Relaxed structures from a DFT study of these cases:
- cleavage on the (0001) plane of Ti2AlC (P63/mmc); MAX-phase structure
- the (0001) surface of Ti2AlC (P63/mmc); MAX-phase structure, cut between atomic planes 2.28 Å apart, with Ti outermost on one side and Al on the other

They can include metastable forms, forms that only their symmetry keeps from distorting, and reference structures, such as a clean host or a free molecule. Many lattices were held, and may come from another functional. Learned potentials proposed many of the starting structures, and made any amorphous part.

A slab (4 Al, 4 C and 8 Ti atoms), relaxed in r2SCAN with the first 5 atoms held:
16
Lattice="3.0546 0 0 1.5273 2.6454 0 0 0 37.6" pbc="T T F"
Ti 1.527 0.882 15.389
C 0 0 16.534
Ti 3.055 1.764 17.679
Al 1.527 0.882 19.962
Ti 3.055 1.764 22.245
Al 1.527 0.882 6.302
Ti 3.055 1.764 8.526
C 0 0 9.689
Ti 1.527 0.882 10.825
Al 3.055 1.764 13.111
C 0 0 23.39
Ti 1.527 0.882 24.535
Al 3.055 1.764 26.82
Ti 1.527 0.882 29.095
C 0 0 30.263
Ti 3.055 1.764 31.38

A slab (4 Al, 4 C and 8 Ti atoms, net moment 1 μB), relaxed in r2SCAN with the first 5 atoms held:
16
Lattice="3.0546 0 0 1.5273 2.6454 0 0 0 37.6" pbc="T T F"
Ti 1.527 0.882 15.389
C 0 0 16.534
Ti 3.055 1.763 17.679
Al 1.527 0.882 19.962
Ti 3.055 1.763 22.245
Al 1.527 0.882 6.305
Ti 3.055 1.763 8.53
C 0 0 9.693
Ti 1.527 0.882 10.828
Al 3.055 1.763 13.113
C 0 0 23.388
Ti 1.527 0.882 24.535
Al 3.055 1.763 26.808
Ti 1.527 0.882 29.073
C 0 0 30.242
Ti 3.055 1.763 31.346
